{"compound": "D022 Pt3Ta", "method": "r²SCAN", "G-modulus [GPa]": 118, "Young's modulus E [GPa]": 311}
{"compound": "Cd2GeS4", "space_group": "Fd-3m, no. 227", "method": "r²SCAN", "G-modulus [GPa]": 24, "Young's modulus E [GPa]": 66}
{"compound": "HgCaTe2", "space_group": "C2/m, no. 12", "method": "r²SCAN+rVV10", "G-modulus [GPa]": 13, "Young's modulus E [GPa]": 33}
{"compound": "SrGeTe2", "space_group": "R-3m", "method": "r²SCAN", "G-modulus [GPa]": 27, "Young's modulus E [GPa]": 67}
{"compound": "Y4Cd3F18", "space_group": "I-43m", "method": "r²SCAN", "G-modulus [GPa]": 36, "Young's modulus E [GPa]": 95}
{"compound": "Cu2RuTi2", "space_group": "I4/mmm, no. 139", "method": "r²SCAN", "G-modulus [GPa]": 81, "Young's modulus E [GPa]": 212}
{"compound": "KVO3", "space_group": "Pbcn", "method": "r²SCAN", "G-modulus [GPa]": 14, "Young's modulus E [GPa]": 36}
{"compound": "WLi3Cs2As3Se", "space_group": "Pc, no. 7", "method": "r²SCAN", "G-modulus [GPa]": 15, "Young's modulus E [GPa]": 37}
{"compound": "Mg2In3As3Te2", "space_group": "Imm2", "method": "r²SCAN+rVV10", "G-modulus [GPa]": 21, "Young's modulus E [GPa]": 54}
{"compound": "La2Be29Si4", "space_group": "P321", "method": "r²SCAN", "G-modulus [GPa]": 106, "Young's modulus E [GPa]": 240}
{"compound": "Cs4ICl3", "space_group": "P4/mmm", "method": "r²SCAN+rVV10", "G-modulus [GPa]": 11, "Young's modulus E [GPa]": 28}
{"compound": "V4TiGe3", "space_group": "I4/mcm, no. 140", "method": "r²SCAN", "G-modulus [GPa]": 87, "Young's modulus E [GPa]": 211}
{"compound": "Hg2Rh4Sc3H", "space_group": "I4/mmm, no. 139", "method": "GGA-PBEsol", "G-modulus [GPa]": 31, "Young's modulus E [GPa]": 87}
{"compound": "Sn5O8", "space_group": "Pca21", "method": "r²SCAN+rVV10", "G-modulus [GPa]": 48, "Young's modulus E [GPa]": 115}
{"compound": "CdTl3Br2Cl3", "space_group": "C2/m, no. 12", "method": "r²SCAN+rVV10", "G-modulus [GPa]": 8, "Young's modulus E [GPa]": 23}
{"compound": "TaAlAgLaO6", "space_group": "F-43m, no. 216", "method": "r²SCAN", "G-modulus [GPa]": 102, "Young's modulus E [GPa]": 262}
{"compound": "Hf2CdCaO6", "space_group": "P21/m, no. 11", "method": "r²SCAN", "G-modulus [GPa]": 94, "Young's modulus E [GPa]": 240}
{"compound": "LiOH·H2O", "space_group": "C2221, no. 20", "method": "r²SCAN+rVV10", "G-modulus [GPa]": 19, "Young's modulus E [GPa]": 48}
{"compound": "Sn7Hf3O20", "space_group": "Cmmm, no. 65", "method": "r²SCAN", "G-modulus [GPa]": 100, "Young's modulus E [GPa]": 260}
{"compound": "Be2ZnKCsTe4", "space_group": "C2/m, no. 12", "method": "r²SCAN+rVV10", "G-modulus [GPa]": 13, "Young's modulus E [GPa]": 34}
{"compound": "MnY3Si5", "space_group": "P-62m, no. 189", "method": "r²SCAN", "G-modulus [GPa]": 68, "Young's modulus E [GPa]": 166}
{"compound": "TcCuO4", "space_group": "Cmcm, no. 63", "method": "r²SCAN", "G-modulus [GPa]": 21, "Young's modulus E [GPa]": 54}
{"compound": "Ba2Cu5Si2", "space_group": "C2/m", "method": "r²SCAN", "G-modulus [GPa]": 22, "Young's modulus E [GPa]": 58}
{"compound": "Mn2Co2RhSb2", "space_group": "P-4m2", "method": "r²SCAN", "G-modulus [GPa]": 67, "Young's modulus E [GPa]": 173}
{"compound": "MoTaSn4Ti14O40", "space_group": "P-1, no. 2", "method": "r²SCAN", "G-modulus [GPa]": 100, "Young's modulus E [GPa]": 257}
{"compound": "Cu7YCa7KF32", "space_group": "P2, no. 3", "method": "r²SCAN+U", "G-modulus [GPa]": 34, "Young's modulus E [GPa]": 88}
{"compound": "CuAlPO4F", "space_group": "P-1, no. 2", "method": "r²SCAN", "G-modulus [GPa]": 67, "Young's modulus E [GPa]": 165}
{"compound": "cesium metaborate (CsBO2)", "space_group": "R-3c, no. 167", "method": "r²SCAN+rVV10", "G-modulus [GPa]": 9, "Young's modulus E [GPa]": 23}
{"compound": "Zr3C2Po", "space_group": "P63/mmc", "method": "r²SCAN", "G-modulus [GPa]": 94, "Young's modulus E [GPa]": 234}
{"compound": "TiLuO3", "space_group": "Cc, no. 9", "method": "r²SCAN", "G-modulus [GPa]": 84, "Young's modulus E [GPa]": 217}
{"compound": "ZnNi12O6(OH)10F4", "space_group": "Cm", "method": "r²SCAN+U", "G-modulus [GPa]": 48, "Young's modulus E [GPa]": 124}
{"compound": "La2CoSnO6", "space_group": "P21/c", "method": "r²SCAN+U", "G-modulus [GPa]": 64, "Young's modulus E [GPa]": 168}